According to RPBE at r2SCAN's lattice, the B_Ga-V_Ga associate in As1 Ga1 (Cs-symmetric defect, net charge -1) has a ⟨d(B–As)⟩ (defect B, 4 neighbors, 64-site cell, 1 k-point) of 2.159 Å.